Q: What does DFT-LDA give for Cd replacing In (CdIn) in Sc$_{3}$In$_{2}$Te$_{6}$ (space group C2/m, no. 12) (1 in 6) (remark: doubtful: it includes the strain energy of another functional's geometry)?
A: The substitution energy E$_{sub}$ is 0.29 eV.

Task: estimate the OFR2 result for Al replacing In (AlIn) in B1 indium phosphide (1 in 16) (remark: doubtful: it includes the strain energy of another functional's geometry).
Answer: substitution energy E$_{sub}$ -0.37 eV

Task: estimate the DFT (r2SCAN) result for Si substituting for Ge in CaNiAgGe (space group P4/nmm) (1 in 8).
Answer: cell parameter a 3.961 Å, c-axis length 10.06 Å, avg. dopant–NN distance (4 neighbors) 2.245 Å and change in average atomic volume -0.300 %

Task: estimate the DFT (PBEsol) result for Ni replacing Zn (NiZn) in La$_{2}$FeZnC (space group P4/mmm, no. 123) (1 in 6) (remark: doubtful).
Answer: total spin magnetic moment of the cell 0.300 μ_B